DFT results

At the LDA level, P substituting for Se in a sheet of HfPtS3Se (25% P) shows a net spin moment of the cell of 1 μB and a largest spin moment on one atom of 0.270 μB.

At the r2SCAN+rVV10 level, Y4ON (F222) shows a density of states within about 0.4 eV of the Fermi level of 0.682 states/eV per atom.

At the PBEsol level, In5PAs2Sb2(100) surface (I-4m2, tetragonal) (8.8 Å slab) shows an ionization potential of 4.62 eV.

According to PBEsol+DMFT, Hf4MoPd(110) surface (P4/mmm, tetragonal) (9.4 Å slab) has a largest lasting moment of a d shell in the paramagnet of 0.277 μB, a largest instantaneous moment of a d shell of 1.800 μB and a mass enhancement of the quasiparticles of 1.060.

According to r2SCAN, an In(Ag) center (next to 12 Ag) in Ag2Al (P4/nmm, tetragonal) (1 in every 16 substituted) has a substitution energy of -0.21 eV.

According to HSE06, a neutral Vac(Ge) center (site 5 of 8) in SnGe8Si3 (Pm, monoclinic) (24-atom simulation cell) (remark: doubtful: a label or description may not fit the structure that was computed) has a theoretical gap between filled and empty levels of 0.000 eV.

According to HSE06+D3(BJ), a two-dimensional structure of NbSn2S6 (C2/m, monoclinic) (2-layer stack) has a density of states within about 0.2 eV of the Fermi level of 0.171 states/eV per atom.

According to r2SCAN, a (110)-oriented slab of CaLaS2 (thickness ≈ 12 Å, indexed as {100} in the underlying cubic cell, Mg substituted for the outermost Ca) has a density of states within about 0.2 eV of the Fermi level of 0.406 states/eV per atom.

At the r2SCAN level, Mn5Fe2Ni3 (P4/mmm, tetragonal) (remark: doubtful: it relaxed to a cell whose proportions differ from the given one's by over 8%) shows a formation energy of -0.13 eV/atom.

According to HSE06, a Si(P) center (site 4 of 4) in B3P2Sb (P3m1, trigonal) (1 in every 16 substituted) has a theoretical widest gap near the Fermi level of 0.694 eV and a theoretical gap between filled and empty levels of 0.000 eV.

According to BEEF-vdW, the (100) surface of CaMgTaN3 (P21/m) (11.5 Å film) has an electron affinity of 2.78 eV.

At the LDA level, Zr2O(11-20) surface (P-3m1, trigonal) (8.2 Å slab) shows a work function of 3.24 eV.

According to SOGGA, the (010) surface of MgPd3P (P21/m) (5.9 Å film) has a density of states within about 0.2 eV of the Fermi level of 0.438 states/eV per atom.

According to DSH, CdHgC4N4Se4 (P1) has a theoretical widest gap near the Fermi level of 4.512 eV and a theoretical gap between filled and empty levels of 4.512 eV.

At the r2SCAN level, a Cu(Ag) center in SrAg2Al3 (P6/mmm, hexagonal) (1 in every 12 substituted) shows a substitution energy of 0.03 eV.

According to LDA, a C(N) center (site 3 of 5) in InGa5N5Sb (P3m1, trigonal) (1 in every 15 substituted) (remark: doubtful: it includes the strain energy of another functional's geometry) has a substitution energy of 3.41 eV.